PBEsol on rescaled r2SCAN geometries gives a free-standing 0.97 nm thick (010) film of hafnium disilicide (HfSi2) [Cmcm, orthorhombic] ([001] transport at 300 K, 6 atomic layers, two Si-terminated surfaces with an as-cut outer Si–Hf interlayer distance of 2.10 Å) (remark: not checked against measurements) a width-normalised ballistic conductance for a chemical potential shift of -0.2 eV of 10.5 G₀/nm, a width-normalised ballistic conductance for a chemical potential shift of -0.1 eV of 11.0 G₀/nm, a width-normalised ballistic conductance for a chemical potential shift of +0.1 eV of 9.40 G₀/nm and a width-normalised ballistic conductance for a chemical potential shift of +0.2 eV of 8.22 G₀/nm. PBEsol on rescaled r2SCAN geometries predicts that a free-standing 1.28 nm thick (100) film of nickel monosilicide (NiSi) [Pnma, orthorhombic] (20 atomic layers, Si termination top and bottom, bulk-truncated d12(Si–Ni) = 0.87 Å, ordered F adatoms (5.4 nm⁻²) on the top face only, 300 K, I ∥ [010]) (remark: not checked against measurements) has a ballistic conductance per unit width of 9.12 G₀/nm, a Sharvin conductance per unit cross section GSh/A of 0.554 ×10¹⁵ S/m², an area-normalized ballistic conductance relative to bulk of 0.959, an electrical conductivity normalized to the bulk value for the same constant relaxation time of 0.580 and a ballistic conductance ratio G/G_clean (same crystallographic direction) of 1.04. PBEsol on rescaled r2SCAN geometries gives a free-standing 1 nm thick (11-20) film of Ni2Al3 [P-3m1, trigonal] (number of atomic layers: 5, T: 300 K, transport axis: [1-100]) (remark: not checked against measurements) a ballistic conductance per unit width of 7.74 G₀/nm, a Sharvin conductance per unit cross section GSh/A of 0.600 ×10¹⁵ S/m², an area-normalized ballistic conductance relative to bulk of 0.991 and an electrical conductivity normalized to the bulk value for the same constant relaxation time of 0.615. RPBE on rescaled r2SCAN geometries predicts that a free-standing 5.06 nm thick (110) film of nickel monoaluminide (NiAl) [Pm-3m, cubic] (number of atomic layers: 25, T: 300 K, transport axis: [1-10]) (remark: not checked against measurements) has a ballistic conductance per unit width of 57.0 G₀/nm, a Sharvin conductance per unit cross section GSh/A of 0.857 ×10¹⁵ S/m², an area-normalized ballistic conductance relative to bulk of 0.860 and an electrical conductivity normalized to the bulk value for the same constant relaxation time of 0.784. RPBE on rescaled r2SCAN geometries predicts that a free-standing 1.14 nm thick (110) film of WSi2 [I4/mmm] (5 atomic layers, with 5.6 O atoms/nm² adsorbed in an ordered layer on the top face, 300 K, current along [1-1-1]) (remark: not checked against measurements) has a ballistic conductance per unit width of 5.65 G₀/nm, a Sharvin conductance per unit cross section GSh/A of 0.382 ×10¹⁵ S/m², an area-normalized ballistic conductance relative to bulk of 2.40, an electrical conductivity normalized to the bulk value for the same constant relaxation time of 0.970 and a ballistic conductance ratio G/G_clean (same crystallographic direction) of 0.899. PBEsol on rescaled r2SCAN geometries predicts that a free-standing 0.62 nm thick (110) film of CoSi [P213] (12 atomic layers, both faces Si-terminated and cut 0.58 Å above the next Co/Si layer, with 3.7 Cl atoms/nm² adsorbed in an ordered layer on the top face, 300 K, current along [001]) (remark: not checked against measurements; functionals differ widely on its moments) has a ballistic conductance per unit width of 2.60 G₀/nm, a Sharvin conductance per unit cross section GSh/A of 0.325 ×10¹⁵ S/m², an area-normalized ballistic conductance relative to bulk of 4.29, an electrical conductivity normalized to the bulk value for the same constant relaxation time of 3.95, a percentage of ballistic conductance carried by majority-spin electrons of 54 % and a ballistic conductance ratio G/G_clean (same crystallographic direction) of 0.676. PBEsol + non-self-consistent spin-orbit coupling on rescaled r2SCAN geometries predicts that a free-standing 1.17 nm thick (01-11) film of Ta2N [P-3m1] (15 atomic layers, both faces Ta-terminated and cut 0.18 Å above the next N layer, 300 K, current along [11-2-3]) (remark: not checked against measurements) has a width-normalised ballistic conductance for a chemical potential shift of -0.2 eV of 6.62 G₀/nm, a width-normalised ballistic conductance for a chemical potential shift of -0.1 eV of 6.91 G₀/nm, a width-normalised ballistic conductance for a chemical potential shift of +0.1 eV of 8.23 G₀/nm and a width-normalised ballistic conductance for a chemical potential shift of +0.2 eV of 9.20 G₀/nm. PBEsol on rescaled r2SCAN geometries predicts that a free-standing 0.66 nm thick (110) film of Os2Al3 [I4/mmm, tetragonal] (number of atomic layers: 3, T: 300 K, transport axis: [1-10]) (remark: not checked against measurements) has a width-normalised ballistic conductance for a chemical potential shift of -0.2 eV of 6.50 G₀/nm, a width-normalised ballistic conductance for a chemical potential shift of -0.1 eV of 6.68 G₀/nm, a width-normalised ballistic conductance for a chemical potential shift of +0.1 eV of 6.35 G₀/nm and a width-normalised ballistic conductance for a chemical potential shift of +0.2 eV of 5.27 G₀/nm. RPBE on rescaled r2SCAN geometries predicts that a free-standing 1.1 nm thick (100) film of copper dialuminide (CuAl2) [I4/mcm, tetragonal] (11 atomic planes, both surfaces truncated at the Al plane 1.09 Å above the next Al plane, ordered array of 3.5 F adatoms per nm² on the upper surface, current in the [001] direction at 300 K) (remark: not checked against measurements; partly reconstructed from the ideal cut) has a width-normalised ballistic conductance for a chemical potential shift of -0.2 eV of 12.6 G₀/nm, a width-normalised ballistic conductance for a chemical potential shift of -0.1 eV of 12.9 G₀/nm, a width-normalised ballistic conductance for a chemical potential shift of +0.1 eV of 11.5 G₀/nm and a width-normalised ballistic conductance for a chemical potential shift of +0.2 eV of 10.9 G₀/nm. PBEsol on rescaled r2SCAN geometries predicts that a free-standing 0.75 nm thick (101) film of W2N [I41/amd] (12 atomic layers, both faces W-terminated and cut 0.94 Å above the next N/W layer, 300 K, current along [010]) (remark: not checked against measurements; functionals differ widely on its moments) has a ballistic conductance per unit width of 5.73 G₀/nm, a Sharvin conductance per unit cross section GSh/A of 0.591 ×10¹⁵ S/m², an area-normalized ballistic conductance relative to bulk of 0.645 and an electrical conductivity normalized to the bulk value for the same constant relaxation time of 0.447. PBEsol + non-self-consistent spin-orbit coupling on rescaled r2SCAN geometries predicts that a free-standing 0.41 nm thick (112) film of diplatinum silicide (Pt2Si) [I4/mmm, tetragonal] (number of atomic layers: 2, T: 300 K, transport axis: [11-1]) (remark: not checked against measurements) has a width-normalised ballistic conductance for a chemical potential shift of -0.2 eV of 3.95 G₀/nm, a width-normalised ballistic conductance for a chemical potential shift of -0.1 eV of 4.31 G₀/nm, a width-normalised ballistic conductance for a chemical potential shift of +0.1 eV of 4.87 G₀/nm and a width-normalised ballistic conductance for a chemical potential shift of +0.2 eV of 5.28 G₀/nm. r2SCAN gives a free-standing 0.71 nm thick (110) film of zirconium trialuminide (Al3Zr) [I4/mmm, tetragonal] (D0₂₃, 5 layers, double-sided Al termination, 300 K, conduction along [1-1-1]) (remark: not checked against measurements) a ballistic conductance per unit width of 4.38 G₀/nm, a Sharvin conductance per unit cross section GSh/A of 0.480 ×10¹⁵ S/m², an area-normalized ballistic conductance relative to bulk of 1.53 and an electrical conductivity normalized to the bulk value for the same constant relaxation time of 1.29. r2SCAN predicts that a free-standing 2.99 nm thick (0001) film of elemental ruthenium (Ru) [P6_3/mmc, hexagonal] (14 atomic layers thick, top surface covered by an ordered hydrogen overlayer at 7.9 atoms nm⁻², T = 300 K, current ∥ [11-20]) (remark: not checked against measurements) has a width-normalised ballistic conductance for a chemical potential shift of -0.2 eV of 49.1 G₀/nm, a width-normalised ballistic conductance for a chemical potential shift of -0.1 eV of 51.4 G₀/nm, a width-normalised ballistic conductance for a chemical potential shift of +0.1 eV of 54.6 G₀/nm and a width-normalised ballistic conductance for a chemical potential shift of +0.2 eV of 55.4 G₀/nm. PBEsol on rescaled r2SCAN geometries predicts that a free-standing 1.19 nm thick (001) film of Mo2N [I41/amd] (18 atomic layers, 300 K, current along the more conductive in-plane <100> axis) (remark: not checked against measurements) has a width-normalised ballistic conductance for a chemical potential shift of -0.2 eV of 12.1 G₀/nm, a width-normalised ballistic conductance for a chemical potential shift of -0.1 eV of 11.7 G₀/nm, a width-normalised ballistic conductance for a chemical potential shift of +0.1 eV of 10.6 G₀/nm and a width-normalised ballistic conductance for a chemical potential shift of +0.2 eV of 11.2 G₀/nm. PBEsol + non-self-consistent spin-orbit coupling on rescaled r2SCAN geometries gives a free-standing 1.17 nm thick (111) film of hafnium(III) nitride (HfN) [Fm-3m, cubic] (conduction along [10-1] at 300 K, 9 layers of atoms, each face ending in hafnium) (remark: not checked against measurements; functionals differ widely on its moments) a width-normalised ballistic conductance for a chemical potential shift of -0.2 eV of 11.3 G₀/nm, a width-normalised ballistic conductance for a chemical potential shift of -0.1 eV of 12.3 G₀/nm, a width-normalised ballistic conductance for a chemical potential shift of +0.1 eV of 11.7 G₀/nm and a width-normalised ballistic conductance for a chemical potential shift of +0.2 eV of 10.6 G₀/nm. PBEsol on rescaled r2SCAN geometries gives a free-standing 0.59 nm thick (001) film of tantalum monoarsenide (TaAs) [I4_1md, tetragonal] (non-symmetric slab, 4 layers of atoms, tantalum-terminated upper face decorated with ordered hydrogen adatoms (8.4 nm⁻²), at 300 K, current parallel to the less resistive <100> axis in the film plane) (remark: not checked against measurements; functionals differ widely on its moments) a width-normalised ballistic conductance for a chemical potential shift of -0.2 eV of 4.51 G₀/nm, a width-normalised ballistic conductance for a chemical potential shift of -0.1 eV of 5.03 G₀/nm, a width-normalised ballistic conductance for a chemical potential shift of +0.1 eV of 3.88 G₀/nm and a width-normalised ballistic conductance for a chemical potential shift of +0.2 eV of 3.01 G₀/nm. r2SCAN gives a free-standing 0.63 nm thick (11-20) film of Pd2Al3 [P-3m1, trigonal] (number of atomic layers: 3, T: 300 K, transport axis: [1-100]) (remark: not checked against measurements) a width-normalised ballistic conductance for a chemical potential shift of -0.2 eV of 5.79 G₀/nm, a width-normalised ballistic conductance for a chemical potential shift of -0.1 eV of 5.79 G₀/nm, a width-normalised ballistic conductance for a chemical potential shift of +0.1 eV of 5.35 G₀/nm and a width-normalised ballistic conductance for a chemical potential shift of +0.2 eV of 4.75 G₀/nm. r2SCAN predicts that a free-standing 1.09 nm thick (112) film of niobium monophosphide (NbP) [I4_1md, tetragonal] (asymmetric slab of 10 atomic layers, ordered N adlayer of 3.4 atoms/nm² on the Nb-terminated top surface, T = 300 K, transport along [1-10]) (remark: not checked against measurements; magnetic here, unlike the bulk, perhaps spuriously; functionals differ widely on its moments) has a width-normalised ballistic conductance for a chemical potential shift of -0.2 eV of 1.06 G₀/nm, a width-normalised ballistic conductance for a chemical potential shift of -0.1 eV of 1.60 G₀/nm, a width-normalised ballistic conductance for a chemical potential shift of +0.1 eV of 2.48 G₀/nm and a width-normalised ballistic conductance for a chemical potential shift of +0.2 eV of 3.21 G₀/nm. PBEsol on rescaled r2SCAN geometries predicts that a free-standing 0.43 nm thick (10-10) film of Cu2Al3 [P-3m1, trigonal] (conduction along [0001] at 300 K, 4 layers of atoms, each face ending in aluminum) (remark: not checked against measurements) has a width-normalised ballistic conductance for a chemical potential shift of -0.2 eV of 3.82 G₀/nm, a width-normalised ballistic conductance for a chemical potential shift of -0.1 eV of 4.39 G₀/nm, a width-normalised ballistic conductance for a chemical potential shift of +0.1 eV of 4.31 G₀/nm and a width-normalised ballistic conductance for a chemical potential shift of +0.2 eV of 4.13 G₀/nm. r2SCAN predicts that a free-standing 0.62 nm thick (010) film of titanium disilicide (TiSi2) [Fddd, orthorhombic] (shortest axis: a, longest axis: c, atomic layers: 9, termination: Si on both faces (cut 0.72 Å above the next Ti layer), top-face adsorbate: ordered O, coverage: 4.9 atoms/nm², temperature: 300 K, transport direction: [100]) (remark: not checked against measurements; very sensitive to the Fermi level) has a width-normalised ballistic conductance for a chemical potential shift of -0.2 eV of 2.31 G₀/nm, a width-normalised ballistic conductance for a chemical potential shift of -0.1 eV of 1.50 G₀/nm, a width-normalised ballistic conductance for a chemical potential shift of +0.1 eV of 2.74 G₀/nm and a width-normalised ballistic conductance for a chemical potential shift of +0.2 eV of 3.10 G₀/nm. PBEsol + non-self-consistent spin-orbit coupling on rescaled r2SCAN geometries predicts that a free-standing 2.97 nm thick (111) film of osmium monosilicide (OsSi) [Pm-3m, cubic] (conduction along [1-21] at 300 K, 35 layers of atoms, each face ending in silicon) (remark: not checked against measurements) has a ballistic conductance per unit width of 10.5 G₀/nm, a Sharvin conductance per unit cross section GSh/A of 0.275 ×10¹⁵ S/m², an area-normalized ballistic conductance relative to bulk of 0.803 and an electrical conductivity normalized to the bulk value for the same constant relaxation time of 0.492. r2SCAN predicts that a free-standing 2.95 nm thick (001) film of NbAs [I41md] (20 atomic layers, unlike faces with the top one Nb-terminated, with 8.3 H atoms/nm² adsorbed in an ordered layer on the top face, 300 K, current along the less conductive in-plane <100> axis) (remark: not checked against measurements; magnetic here, unlike the bulk, perhaps spuriously; its moments are unsure; functionals differ widely on its moments; not relaxed again in its lowest spin state; another spin state competes) has a width-normalised ballistic conductance for a chemical potential shift of -0.2 eV of 10.2 G₀/nm, a width-normalised ballistic conductance for a chemical potential shift of -0.1 eV of 8.37 G₀/nm, a width-normalised ballistic conductance for a chemical potential shift of +0.1 eV of 4.81 G₀/nm and a width-normalised ballistic conductance for a chemical potential shift of +0.2 eV of 5.00 G₀/nm. RPBE on rescaled r2SCAN geometries predicts that a free-standing 1.14 nm thick (001) film of tantalum monophosphide (TaP) [I4_1md, tetragonal] (asymmetric slab of 8 atomic layers, ordered Cl adlayer (9 atoms/nm²) on the Ta-terminated top surface, 300 K, transport along the lower-conductivity in-plane <100> direction) (remark: not checked against measurements) has a ballistic conductance per unit width of 3.44 G₀/nm, a Sharvin conductance per unit cross section GSh/A of 0.232 ×10¹⁵ S/m², an area-normalized ballistic conductance relative to bulk of 4.61 and an electrical conductivity normalized to the bulk value for the same constant relaxation time of 2.99. RPBE on rescaled r2SCAN geometries predicts that a free-standing 2.39 nm thick (110) film of ScAl [Pm-3m, cubic] (number of atomic layers: 10, T: 300 K, transport axis: [1-10]) (remark: not checked against measurements) has a ballistic conductance per unit width of 11.6 G₀/nm, a Sharvin conductance per unit cross section GSh/A of 0.371 ×10¹⁵ S/m², an area-normalized ballistic conductance relative to bulk of 0.957 and an electrical conductivity normalized to the bulk value for the same constant relaxation time of 0.761.